{"formula": "bare copper(111)", "case": "reaction SiMe2(C2H4CF3)(NMe2) → C7H15F3NSi* + H* (by C-H scission; SiMe2(C2H4CF3)(NMe2) = (dimethylamino)dimethyl(3,3,3-trifluoropropyl)silane), 0.88 nm² supercell", "xc": "r2SCAN+rVV10", "remark": "crowded by its periodic images", "net Bader charge of the reacting Cu atom at the TS [e]": 0.07, "net Bader charge of the reacting C atom at the TS [e]": 0.58, "net Bader charge of the reacting H atom at the TS [e]": -0.29}